DFT results

compound, space group, case, method, remark, result
InGaZnO4, No. 10, "Zn-on-Ga antisite defect (Zn_Ga), Ga and Zn ordered in rows, charge -1, atom: O with 1 Ga at 1.86 Å and 3 Zn at 1.95 to 2.21 Å, 2.0 Å from the defect", PBEsol ΔSCF on r²SCAN geometries, such values missed their lab check, O 1s core-level shift relative to the same site in the perfect crystal -0.73 eV; ΔE_B(O 1s) relative to the perfect-crystal O site average -0.47 eV
SiO2 on Si(001) (model 2), -, O atom (bonded to 1 H at 0.98 Å and 2 Si at 1.77 to 1.78 Å; bonded to the added H; 4.8 Å into the amorphous SiO2 from the interface) at interstitial H (charge +1; 5.4 Å into the amorphous SiO2 from the interface) in a stack, HSE06 ΔSCF, atoms' shifts narrowly missed their lab check; one small model of the interface, E_B − ⟨E_B⟩ for O 1s (average taken inside the amorphous SiO2 without the defect) 3.98 eV
2×1-reconstructed Si(100) slab with both atoms of every dimer singly Cl-terminated, -, "O atom (in C4H8O; bonded to C, and to Si of the surface) of reacted butanal (inserted into a surface Si-Si bond), adsorption density 0.85 nm⁻²", r²SCAN ΔSCF on r²SCAN+rVV10 geometries, not checked against measurements; other products may be lower, core-level O 1s binding-energy shift (relative to O bonded to C in gaseous butanal) -1.05 eV; initial-state part of the O 1s shift (relative to O bonded to C in gaseous butanal) 1.59 eV; final-state (screening) part of the O 1s shift (relative to O bonded to C in gaseous butanal) -2.64 eV
amorphous In-Zn oxide (In:Zn = 1:5), -, "O atom (neighbours Zn at 1.97 Å (which has 4 O), Zn at 2.04 Å (4 O), Zn at 2.11 Å (4 O), In at 2.11 Å (5 O)), defect-free, quenched sample 2", r²SCAN ΔSCF, not checked against measurements; a learned potential made the glass, O 1s BE shift vs. mean O BE of the defect-free film 0.56 eV
HfZrO4, No. 7, "pair made of interstitial O and substitutional Si on the Hf site (O_i–Si_Hf), polar orthorhombic phase, Hf and Zr in alternate (001) planes, charge 0, atom: O with 1 O at 1.44 Å, 1 Hf at 2.15 Å and 1 Zr at 2.17 Å, bonded to the defect's own O", HSE06 ΔSCF on r²SCAN geometries, such values missed their lab check, O 1s core-level shift relative to the same site in the perfect crystal 2.18 eV; ΔE_B(O 1s) relative to the perfect-crystal O site average 1.94 eV
amorphous Ga-Zn oxide (Ga:Zn = 2:1), -, "O atom (of a hydroxyl; neighbours Ga at 2.00 Å (which has 3 O), Ga at 2.03 Å (5 O); H at 0.967 Å; 0.97 Å from the defect) at interstitial H (charge -1; as a hydroxyl; nearest metals Ga at 2.5 Å, Ga at 2.5 Å, Zn at 2.6 Å, Zn at 2.7 Å and Ga at 3.1 Å)", HSE06 ΔSCF on r²SCAN geometries, "a learned potential made the glass; metals trap two of the electrons, and in HSE06 such forms are almost never as stable as charge +1; includes a lasting rearrangement of the glass; without the cell's charged background, about 0.2 eV higher per unit of positive charge", O 1s BE shift vs. mean O BE of the defect-free film 0.59 eV
low-cristobalite SiO2 (101) facet terminated by single silanols at 4.9/nm², -, "O atom (in C6H20HfLaN3O2; bonded to 2 H and La; donating an H bond to O) of the adsorbed product of the step La-O-H* + Hf(NMe2)4 → La-O-Hf(NMe2)3* + HNMe2 (earlier: LaCp3 binds at O-H and loses Cp as CpH, then H2O replaces the grafted group's Cp with OH, releasing CpH (twice)), adsorption density 0.61 nm⁻²", r²SCAN ΔSCF on r²SCAN+rVV10 geometries, "not checked against measurements; the product may have lower forms; less sure, as electrons probably drifted into a level that the hole pulls down", O 1s core-level shift with respect to O bound to 2 H atoms in gaseous H2O -0.37 eV; O 1s final-state shift (screening part only) vs. O bonded to 2 H in H2O(g) -1.73 eV
La-doped HfO2/SiO2 bilayer on the Si(001) substrate, -, O atom (bonded to 2 Si at 1.61 to 1.69 Å with an angle of 134°; 3.5 Å from the defect's centre; 0.9 Å into the amorphous SiO2 from the Si/SiO2 interface at the channel's lower face) at a Si dangling bond (backed by three Si) (charge -1; 0.4 Å into the Si from the Si/SiO2 interface at the channel's lower face) in a stack, r²SCAN ΔSCF on HSE06 geometries, atoms' shifts narrowly missed their lab check; one small model of the interface, O 1s core-level shift relative to the same atom in the defect-free structure -0.48 eV
amorphous oxide of Ga and Zn in the atomic ratio 1:1, -, "O atom (neighbours Ga at 1.83 Å (which has 4 O), Ga at 1.91 Å (3 O), Zn at 1.95 Å (4 O); 2.62 Å from the defect) at interstitial H (charge -1; as H on metal; nearest metals Ga at 1.6 Å, Zn at 2.4 Å, Ga at 3.0 Å, Ga at 3.2 Å and Zn at 3.3 Å)", LAK ΔSCF on r²SCAN geometries, "not checked against measurements; a learned potential made the glass; usually not the lowest form at this charge; without the cell's charged background, about 0.2 eV higher per unit of positive charge", O 1s BE shift vs. mean O BE of the defect-free film 0.07 eV
m-HfO2, -, "substitutional Sn on the Hf site (Sn_Hf), charge 0, atom: O with 1 Sn at 2.11 Å and 3 Hf at 2.18 to 2.28 Å, 2.1 Å from the defect", PBEsol ΔSCF on r²SCAN geometries, such values missed their lab check, O 1s core-level shift relative to the same site in the perfect crystal 0.08 eV; ΔE_B(O 1s) relative to the perfect-crystal O site average 0.31 eV
amorphous oxide of Ga and Zn in the atomic ratio 5:1, -, "O atom (neighbours Ga at 1.85 Å (which has 5 O), Ga at 1.89 Å (5 O), Ga at 1.89 Å (5 O); 3.82 Å from the defect) at an O vacancy holding one H (charge -1; as H on metal; the missing O was bonded to 2 Ga and 1 Zn; nearest metals Ga at 1.2 Å, Ga at 1.8 Å, Zn at 2.5 Å, Ga at 3.3 Å and Ga at 3.3 Å)", LAK ΔSCF on r²SCAN geometries, "not checked against measurements; a learned potential made the glass; metals trap two of the electrons, and in HSE06 such forms are almost never as stable as charge +1; without the cell's charged background, about 0.2 eV higher per unit of positive charge", O 1s BE shift vs. mean O BE of the defect-free film -0.23 eV
amorphous oxide of In and Ga in the atomic ratio 1:5, -, "O atom (neighbours Ga at 1.85 Å (which has 4 O), Ga at 1.94 Å (6 O), Ga at 1.96 Å (5 O); 3.19 Å from the defect) at an O vacancy holding one H (charge +1; as H on metal; the missing O was bonded to 1 In and 3 Ga; nearest metals Ga at 2.0 Å, In at 2.3 Å, Ga at 2.4 Å, Ga at 2.9 Å and In at 3.6 Å)", r²SCAN ΔSCF, "not checked against measurements; a learned potential made the glass; without the cell's charged background, about 0.2 eV higher per unit of positive charge", O 1s BE shift vs. mean O BE of the defect-free film 0.25 eV